Ir$_{4}$AlIn$_{2}$Sn$_{3}$ (P2/m, #10) by DFT-PBEsol -> formation energy -0.30 eV/atom
Ba$_{2}$Co$_{5}$Ge$_{4}$ (C2/m, #12) by DFT-PBEsol -> net magnetic moment μ 0.13 μB/atom
Sc3PTe (P-1), neutral O interstitial, 30-atom cell, from the pure elements by DFT-r2SCAN -> defect formation energy -5.65 eV
(11$\bar{2}$0) ordered GeSe$_{0.5}$Te$_{0.5}$ surface (R3m, #160), thickness t = 6.1 Å by GW (G0W0 from r2SCAN) -> calculated VBM–CBM gap 1.58 eV
(101) Zr$_{5}$AlPb$_{2}$ surface (I4/mcm, #140), thickness t = 9.9 Å by DFT-PBEsol -> WF 3.72 eV
Ca2Sn3O8 (C2/m), Ta substituting for Sn (site 1 of 2), 1 in 6 by DFT-r2SCAN -> unit cell dimension a 11.33 angstrom, unit cell dimension b 6.440 angstrom, lattice parameter c 5.325 angstrom, mean dopant-site bond length (CN = 6) 2.013 angstrom, atomic volume change ΔΩ/Ω$_{0}$ 0.848 %
TaMo2S6 (Cm), sheet, 2 layers by HSE06+D3(BJ) -> calculated VBM–CBM gap 0.00 eV
hexagonal GST-147, Re$_\text{Sb}$ (site 1 of 2), substituted fraction x = 1/12 by DFT-HSE06 (remark: doubtful) -> net spin magnetisation per cell 0.000 μB, largest on-site spin moment 0.000 μB
MoP (molybdenum phosphide) (P3m1, #156), Au$_\text{Mo}$, substituted fraction x = 1/18 by DFT-r2SCAN -> average DOS within approximately ±0.4 eV of the Fermi level 0.360 states/eV per atom
ordered Ga$_{0.75}$Al$_{0.25}$As$_{0.375}$Sb$_{0.625}$ (Pm, #6), neutral V$_\text{As}$ (site 3 of 3), supercell of 32 atoms by DFT-HSE06 -> calculated energy of the lowest unoccupied state relative to the highest occupied state 0.000 eV
Hf$_{4}$GeC$_{2}$P (P$\bar{6}$m2, #187), B$_\text{C}$, substituted fraction x = 1/8 by DFT-PBEsol -> energy of substitution 0.92 eV
(100) Hf$_{2}$Ni$_{2}$Zn$_{3}$ surface (C2/m, #12), thickness t = 12.3 Å by DFT (LDA) -> average DOS within approximately ±0.2 eV of the Fermi level 0.677 states/eV per atom
Al$_{2}$NP (P$\bar{4}$m2, #115), neutral Cu$_\text{i}$, supercell of 32 atoms by optB88-vdW -> average DOS within approximately ±0.4 eV of the Fermi level 0.077 states/eV per atom
WAl$_{5}$ (P6$_{3}$22, #182), Fe$_\text{Al}$ (site 2 of 3), substituted fraction x = 1/40 by DFT-HSE06 -> average DOS within approximately ±0.4 eV of the Fermi level 0.149 states/eV per atom, spin polarization near the Fermi level -10.17 %, largest on-site spin moment 3.305 μB
Ta$_{2}$RuCoSi$_{2}$ (R$\bar{3}$m, #166) by r2SCAN+rVV10 -> volume per atom 16.0 Å³ per atom
ScTaAl$_{4}$ (F$\bar{4}$3m, #216) by r2SCAN+rVV10+SOC -> average DOS within approximately ±0.4 eV of the Fermi level 0.270 states/eV per atom
Hf$_{3}$Zr$_{2}$C$_{3}$N$_{2}$ (Cm, #8), P$_\text{C}$ (site 3 of 3), substituted fraction x = 1/9 by DFT-r2SCAN -> energy of substitution 1.13 eV
Mg2Cd2ZnTe5 (Cm), neutral Mg-on-Zn antisite, 40-atom cell, from the pure elements by DFT-PBEsol -> defect formation energy -0.97 eV
ordered NbPtS$_{3}$Te$_{0.5}$Se$_{0.5}$ (Cm, #8) by HSE06+D3(BJ) -> calculated VBM–CBM gap 0.00 eV
BaCaCoN$_{2}$ (C2/m, #12), S$_\text{N}$ (5-fold site), 12.5% S-doped by HSE03 -> net spin magnetisation per cell 7 μB, largest on-site spin moment 1.819 μB
(11$\bar{2}$0) Pt$_{2}$SnBi surface (P$\bar{6}$m2, #187), thickness t = 6.4 Å by HSE12s (remark: doubtful: it includes the strain energy of another functional's geometry) -> surface energy per unit area 0.89 J m-2
Rb$_{2}$NaCrF$_{6}$ (Fm$\bar{3}$m, #225) by DFT-PBEsol -> largest on-site spin moment 2.496 μB
(100) VNbO$_{4}$ surface (Cmm2, #35), thickness t = 6.6 Å by r2SCAN+SOC -> average DOS within approximately ±0.2 eV of the Fermi level 0.175 states/eV per atom, largest on-site spin moment 1.499 μB, maximum absolute m$_{orb}$ over all atomic sites 0.025 μB
RhIn$_{6}$ (P4/mmm, #123) by DFT-HSE06 -> average DOS within approximately ±0.4 eV of the Fermi level 0.402 states/eV per atom